Formula & Space group & Method & Remark & Highest zone-center phonon [cm⁻¹] \\
\hline
CsScCdBr6 & P312 & MACE-MPA-0 (machine-learned potential) & without LO-TO splitting & 244 \\